Simulation summary

At the DFT-r2SCAN level, KBa$_3$BiZn$_2$Ge$_3$O$_{14}$ (P2$_1$, #4) (element: O) shows a surface oxygen vacancy formation energy of -0.91 eV.
At the r2SCAN+U level, Fe$_2$Si$_4$O$_{11}$ (P$\bar{1}$, #2) (element: O) shows a surface oxygen vacancy formation energy of 6.32 eV.
At the r2SCAN+U level, V$_5$O$_{12}$ (P2$_1$/c, #14) shows a surface oxygen vacancy formation energy of 1.34 eV.
At the r2SCAN+U level, Li$_2$NiO$_3$ (C2/c, #15) shows a surface oxygen vacancy formation energy of 0.11 eV.
At the DFT-r2SCAN level, TlY$_2$BiO$_7$ (P$\bar{1}$, #2) (element: O, face: (1 -1 2)) shows a surface oxygen vacancy formation energy of 0.85 eV.
At the r2SCAN+U level, LiSr6La2V3O16 (P-1) (element: O) shows a surface oxygen vacancy formation energy of 4.05 eV.
At the DFT-r2SCAN level, Bi$_5$Nb$_2$O$_{12}$ (C2/m, #12) shows a surface oxygen vacancy formation energy of 3.49 eV.
According to DFT-r2SCAN, PbLa$_2$TeO$_8$ (P$\bar{1}$, #2) (element: O) has a surface oxygen vacancy formation energy of 0.89 eV.
At the DFT-r2SCAN level, PbMgO3 (R3c) (element: O) shows a surface oxygen vacancy formation energy of 0.12 eV.
According to r2SCAN+U with 4 eV on Ti, NiTi(PO$_4$)$_2$ (C2/m, #12) (element: O, u: Ti 4) has a surface oxygen vacancy formation energy of 3.33 eV.
At the r2SCAN+U level, γ′-vanadia (element: O) shows a surface oxygen vacancy formation energy of 1.44 eV.
According to r2SCAN+U, ZnFe2(AsO4)2(OH)2 (P21/c) has a surface oxygen vacancy formation energy of 2.45 eV.
At the r2SCAN+U with 1 eV on Co level, CoVO4 (Cmcm) (element: O, u: Co 1.0) shows a surface oxygen vacancy formation energy of 0.76 eV.
According to r2SCAN+U, WTeO$_6$ (Imma, #74) (element: O, face: (1 0 1)) has a surface oxygen vacancy formation energy of 0.17 eV.
At the DFT-r2SCAN level, Ba$_2$SrMoO$_6$ (P2$_1$/c, #14) shows a surface oxygen vacancy formation energy of 4.17 eV.
At the r2SCAN+U level, Ge$_2$VO$_6$ (C2/c, #15) shows a surface oxygen vacancy formation energy of 3.40 eV.